First-principles data

- SnTiO3 (Amm2): PBEsol lowest zone-center optical phonon frequency (negative if imaginary) -54.27 cm⁻¹, mean high-frequency relative permittivity 7.685, direction-averaged n(0) 2.772
- Mg5SrTe6 (C2/m, No. 12): PET-MAD-S 1.6 (machine-learned potential) lowest zone-center optical phonon frequency (negative if imaginary) 55.62 cm⁻¹
- C4H12Br4CuN2 (C2/c, No. 15), under 3 GPa pressure: HSE06+D3 lowest zone-center optical phonon frequency (negative if imaginary) 36.81 cm⁻¹
- Co2Sc2Mg3 (C2/m, No. 12): MACE-MPA-0 (machine-learned potential) lowest zone-center optical phonon frequency (negative if imaginary) 110.2 cm⁻¹
- ordered PtSi0.25Ge0.75 (Pmm2, No. 25): PET-MAD-S 1.6 (machine-learned potential) lowest zone-center optical phonon frequency (negative if imaginary) -28.15 cm⁻¹
- AlGa4N3As2 (Cm, No. 8): PET-OMAD-S (machine-learned potential) lowest zone-center optical phonon frequency (negative if imaginary) 74.88 cm⁻¹
- Sn3CuNi2 (R-3c): SevenNet-l3i5 (machine-learned potential) lowest zone-center optical phonon frequency (negative if imaginary) 44.63 cm⁻¹
- ordered Si0.5Ge0.5 (P-6m2, No. 187), (10-10)-plane biaxial strain: -1.5%: HSE06 lowest zone-center optical phonon frequency (negative if imaginary) 67.02 cm⁻¹